First-principles data

| Crystal | System | Method | Remark | Impurity segregation energy with respect to a substitutional lattice site in bulk CoSi (negative if bound) [eV] |
|---|---|---|---|---|
| P substituting for Co at the coincidence interface of B20 CoSi(001) with N-terminated TiN(111) | substituting for Co 0.6 Å from the interface plane, one solute atom per 1.15 nm², matched at 6:15 surface cells, rotated by 0°, TiN strained by 1.5% and -2.4% | r2SCAN | not checked against measurements; an idealized interface, with no sites tried inside the TiN; r2SCAN probably overstates its magnetism; may not be fully relaxed; the host has moments that may be an artifact; the interface was relaxed in a higher electronic state; the solute relaxes over 1 Å off that site | -3.59 |